First-principles data

hydroxylated α-cristobalite SiO₂(101) (single silanols, 4.9 OH/nm²), band of the Si-O stretch of OH bonded to Hf and Si (one mode per cell) at the reacting site after the step O-HfCl(OH)2* + H2O → O-Hf(OH)3* + HCl (earlier: HfCl4 binds at O-H and loses Cl as HCl, then H2O replaces the grafted group's Cl with OH, releasing HCl (twice)), lateral cell size 1.6 nm² by rev-vdW-DF2 (remark: the product may have lower forms) → mean length of the stretching bonds 1.682 Å
Ga-Zn-O in the amorphous phase (Ga:Zn at. ratio 1:2), Zn atom (bonded to 4 O; 3.88 Å from the defect) at an O vacancy with one H 4.0 Å away (charge -1; as H on metal; the missing O was bonded to 1 Ga and 2 Zn; the metals nearest to the vacant site are Zn at 1.4 Å, Zn at 1.7 Å, Ga at 2.1 Å, Ga at 3.1 Å and Zn at 3.2 Å) by LAK on r²SCAN geometries (remark: such values missed their lab check; a learned potential made the glass; metals trap two of the electrons, and in HSE06 such forms are almost never as stable as charge +1) → quadrupole coupling C_Q of ⁶⁷Zn -18.3 MHz